Calculated properties

Ti2CoNi2Si10 (space group R-3m), neutral Ti-on-Si antisite (next to 1 Ni, 3 Si and 3 Ti), 45-atom cell by HSE -> density of states within about 0.4 eV of the Fermi level 0.243 states/eV per atom, spin polarisation near the Fermi level -5.30 %, net spin moment of the cell 3.354 μB, largest spin moment on one atom 1.435 μB
La$_3$Ag$_2$Al$_7$ (space group R$\bar{3}$m, No. 166) by HSEsol -> density of states within about 0.4 eV of the Fermi level 0.333 states/eV per atom
NbVNi (space group Amm2, No. 38) by r²SCAN -> density of states within about 0.4 eV of the Fermi level 1.075 states/eV per atom
Mg$_2$TiPd$_9$ (space group P4/mmm, No. 123), substitutional W on the Ti site (W$_{Ti}$), sublattice concentration 1/4 by rev-vdW-DF2 -> density of states within about 0.4 eV of the Fermi level 0.801 states/eV per atom
Ti$_4$Nb$_3$C$_3$N$_4$ (space group I4mm, No. 107), substitutional P on the N site (P$_{N}$) (next to 1 Nb and 5 Ti), dopant: P, 25% by optPBE-vdW (remark: doubtful: the average over energy may be far from the value at the Fermi level itself, and can even change the other way) -> density of states within about 0.4 eV of the Fermi level 0.426 states/eV per atom
bcc Fe (space group Im$\bar{3}$m, No. 229) by HSE -> density of states within about 0.4 eV of the Fermi level 0.596 states/eV per atom, spin polarisation near the Fermi level -64.74 %, largest spin moment on one atom 3.059 μB [experimental value: ordered moment 2.2 μB (for Fe, polarized neutron diffraction)]
Ag$_3$GeS$_4$ (space group Pmn2$_1$, No. 31) by SOGGA -> density of states within about 0.4 eV of the Fermi level 0.597 states/eV per atom
κ-Co$_3$AlC, neutral Co-on-Al antisite (Co$_{Al}$), simulation box of 35 atoms by HSE -> density of states within about 0.4 eV of the Fermi level 0.157 states/eV per atom, spin polarisation near the Fermi level 13.27 %, net spin moment of the cell 30.4 μB, largest spin moment on one atom 2.408 μB
Cu$_4$TeSe$_5$ (space group Pmmn, No. 59), neutral missing Se atom (v$_{Se}$) (next to 4 Cu), simulation box of 40 atoms by HSE -> density of states within about 0.4 eV of the Fermi level 0.377 states/eV per atom
C54-TiSi$_2$, substitutional Sn on the Ti site (Sn$_{Ti}$), sublattice concentration 1/12 by r²SCAN -> density of states within about 0.4 eV of the Fermi level 0.355 states/eV per atom
Ti$_2$SbTe$_2$ (space group R$\bar{3}$m, No. 166) by TM -> density of states within about 0.4 eV of the Fermi level 0.750 states/eV per atom
MgLaPdSi$_2$ (space group I$\bar{4}$m2, No. 119), substitutional As on the Si site (As$_{Si}$), sublattice concentration 1/10 by r²SCAN -> density of states within about 0.4 eV of the Fermi level 0.241 states/eV per atom
Rh$_{14}$CuAl (space group P4/mmm, No. 123), neutral missing Rh atom (v$_{Rh}$) (site 1 of 5), simulation box of 32 atoms by GGA-PBEsol -> density of states within about 0.4 eV of the Fermi level 1.273 states/eV per atom
Pd$_4$Ag$_3$ (space group Immm, No. 71) by r²SCAN -> density of states within about 0.4 eV of the Fermi level 0.780 states/eV per atom, shear modulus (Hill average) 47.48 GPa, Young's modulus (Hill average) 128.5 GPa, Poisson's ratio (Hill average) 0.353, longitudinal speed of sound in a polycrystal 4.315 km/s, transverse speed of sound in a polycrystal 2.057 km/s
HfTi$_2$NbN$_4$ (space group P4mm, No. 99), substitutional As on the N site (As$_{N}$) (next to 1 Hf, 4 Nb and 1 Ti), sublattice concentration 1/16 by GGA-PBEsol -> density of states within about 0.4 eV of the Fermi level 0.384 states/eV per atom
In2HgTe2 (space group P-1), Pb substituting for In (next to 2 Hg and 4 Te), 1 in 12 by SG4 -> density of states within about 0.4 eV of the Fermi level 0.357 states/eV per atom